With r2SCAN meta-GGA, we obtain for an ordered alloy formed by replacing 1 out of every 16 W atoms with Y in W (Im-3m) (W15Y (Pm-3m), neutral cell, [100] uniaxial tension with lateral and shear stresses relaxed) a true tensile stress σ at ε = 15% of 28.0 GPa and a true tensile stress σ at ε = 17.5% of 27.4 GPa.
With G0W0@ωB97X-D3(BJ)//ωB97X-D3(BJ), we obtain for gaseous ZnCl(NEtMe) (name: chloro(ethylmethylamido)zinc) (remark: not checked against measurements) a BE of occupied level 14 (levels counted from the highest, degeneracies grouped) of 17.7 eV, a BE of occupied level 15 (levels counted from the highest, degeneracies grouped) of 19.9 eV, a BE of occupied level 16 (levels counted from the highest, degeneracies grouped) of 21.6 eV, a BE of occupied level 17 (levels counted from the highest, degeneracies grouped) of 24.3 eV, a BE of occupied level 18 (levels counted from the highest, degeneracies grouped) of 24.3 eV and a BE of occupied level 19 (levels counted from the highest, degeneracies grouped) of 27.4 eV.